DFT results

Q: What does DFT (PBEsol) give for S_i diffusion in B4 zinc oxide (path: the lowest for long-range travel, charge 0) (remark: a rival form or path lies close; not checked against measurements)?
A: The lowest principal value of the saddle's elastic dipole less the ground state's orientation average (positive if it expands the crystal) is -1.9 eV, the middle principal value of the saddle's elastic dipole less the ground state's orientation average (positive if it expands the crystal) is -1.6 eV and the highest principal value of the saddle's elastic dipole less the ground state's orientation average (positive if it expands the crystal) is 5.1 eV.

Q: What does r2SCAN meta-GGA give for a Ga atom (bonded to 5 O; 3.03 Å from the defect) at interstitial H (charge -1; as a hydroxyl; nearest metals Zn at 2.6 Å, Zn at 2.7 Å, In at 2.7 Å, Ga at 3.0 Å and Zn at 3.2 Å) in a-InGaZnO (In:Ga:Zn = 2:1:2) (remark: such values missed their lab check; a learned potential made the glass; it may ionize in a larger cell; metals trap two of the electrons, and in HSE06 such forms are almost never as stable as charge +1; includes a lasting rearrangement of the glass)?
A: The quadrupole coupling C_Q of ⁷¹Ga is -12.2 MHz and the field-gradient asymmetry η is 0.62.

Q: What does r2SCAN meta-GGA give for titanium aluminide (TiAl) [P4/mmm] (L10 structure, in tension along [101], other stresses relaxed) (remark: this method missed its lab check; run without spin, though a magnetic state lies lower at the highest stress)?
A: The ideal tensile strength (first peak of the true stress) is 14.3 GPa and the ratio of the ideal strength to the Young's modulus is 0.066.

Task: estimate the DFT (PBEsol) result for an ordered alloy with Mo substituting for 1 of 8 Ti atoms in titanium nitride (TiN) [Fm-3m] (neutral Ti7MoN8 cell of symmetry Fm-3m).
Answer: mean lattice constant a (of the host's cell) 4.213 Å